{"formula": "near-interfacial O_i defect in an a-HfO2/a-InGaZnO4 stack", "case": "1.1 Å into the amorphous HfO2 from interface 2, bonded to 1 Hf + 1 O + 1 Zn at charge +2, bonded to 3 Hf at charge -2", "xc": "hybrid DFT (HSE06)", "remark": "one site in one model; one charge is only metastable; this method missed its lab check; includes rebonding", "ΔQ (0/-1) [amu^½ Å]": 7.1}
{"formula": "SiI3N(CH3)2_ads → SiI2N(CH3)2_ads + I_ads on silicon-terminated Mo5Si3(110)", "xc": "rev-vdW-DF2", "remark": "not checked against measurements", "ΔE of reaction with adsorbates at infinite separation [eV]": -1.94}
{"formula": "single P atom on a freestanding 1H-WS2 monolayer with one S vacancy in the top surface", "xc": "r2SCAN+rVV10", "remark": "r2SCAN+rVV10 missed the one such barrier measured; bonds of the sheet break open; new bonds form within the sheet; a lower path may be missing; the atom probably desorbs more easily than it passes", "translocation barrier from the upper-side landing site [eV]": 6.74, "barrier to pass through the sheet from where it lands, from below [eV]": 2.87}
{"formula": "Ge–Ge bond cleavage in Ge(OH)3-GeH3 (Ge cluster model) by H2O, assisted by H3PO4, in aqueous solution", "case": "3 additional explicit water molecules, 1 M etchant, associative mechanism", "xc": "B3LYP-D4/C-PCM", "remark": "this method missed its lab check; ωB97M-V's barriers for Ge and SiGe are far above those from measured etch rates", "Gibbs free energy at 25 °C of the upper point relative to the lower point (points taken from the ωB97M-V barrier) [kJ mol⁻¹]": 165.6}